compound, system, functional, remark, initial-state oxygen 1s core-electron binding energy minus its mean value in the film without defects [eV], "initial-state contribution to the O 1s binding energy shift, referenced to the same atom with no defect present [eV]"
amorphous In-Ga oxide (In:Ga = 1:5), "O atom (bonded to 3 Ga; 2.85 Å from the defect) at an O vacancy holding one H (charge +1; as H on metal; the missing O was bonded to 3 Ga; nearest metals Ga at 1.9 Å, Ga at 2.1 Å, Ga at 2.3 Å, In at 3.0 Å and Ga at 3.4 Å)", DFT-r2SCAN, "not checked against measurements; a learned potential made the glass; without the cell's charged background, about 0.2 eV higher per unit of positive charge; with the core hole its sign may differ", 0.25, -0.11